BaPbZr$_{2}$O$_{6}$ (Pmm2), -3.6% uniaxial strain parallel to [100]
functional: GW (G0W0 from PBE)
calculated band-gap energy: 4.62 eV

tin monocarbide (SnC) (Imm2)
functional: r2SCAN meta-GGA
calculated band-gap energy: 0.00 eV